Calculated properties

r2SCAN meta-GGA run on Sc-substituted Pbca ZrO2 (antipolar orthorhombic), Sc/(all cations) = 12.5%, compensating O vacancy site fraction = 3.12%, epitaxially strained to the (111) plane of the polar phase at 0% biaxial strain, in its own lowest-energy orientation, single Zr28Sc4O62 SQS (remark: not checked against measurements) finished: shortest lattice parameter of the pseudocubic cell = 5.051 angstrom, intermediate edge length of the pseudocubic cell = 5.121 angstrom, pseudocubic long-axis length = 5.243 angstrom
r2SCAN+rVV10 run on antipolar orthorhombic Pbca ZrO2, εxx = εyy = 0% referred to the polar phase's (101) plane, this phase's own lowest-energy orientation (remark: not checked against measurements) finished: shortest lattice parameter of the pseudocubic cell = 5.061 angstrom, intermediate edge length of the pseudocubic cell = 5.080 angstrom, pseudocubic long-axis length = 5.254 angstrom
r2SCAN+rVV10 run on Tm-substituted Pbca Hf0.5Zr0.5O2 (antipolar orthorhombic), Tm/(all cations) = 18.8%, compensating O vacancy site fraction = 4.69%, fully relaxed, single Hf13Zr13Tm6O61 SQS (remark: not checked against measurements; a more distorted form of the stress-free antipolar phase is lower) finished: shortest lattice parameter of the pseudocubic cell = 5.094 angstrom, intermediate edge length of the pseudocubic cell = 5.134 angstrom, pseudocubic long-axis length = 5.215 angstrom
DFT-LDA run on antipolar orthorhombic (Pbca) HfO2 with Al on 9.38% of the cation sites and P on 9.38% of the cation sites, stress-free, one quasi-random Hf26Al3P3O64 cell (remark: not checked against measurements) finished: shortest lattice parameter of the pseudocubic cell = 4.890 angstrom, intermediate edge length of the pseudocubic cell = 5.045 angstrom, pseudocubic long-axis length = 5.129 angstrom
DFT (PBEsol) run on Y-substituted polar orthorhombic HfO2 with Y on 6.25% of cation sites and 1.56% of the O sites vacant to compensate it, epitaxially strained to the (001) plane of the polar phase at -3% biaxial strain, in its own lowest-energy orientation, single Hf30Y2O63 SQS (remark: not checked against measurements) finished: shortest lattice parameter of the pseudocubic cell = 4.882 angstrom, intermediate edge length of the pseudocubic cell = 5.084 angstrom, pseudocubic long-axis length = 5.302 angstrom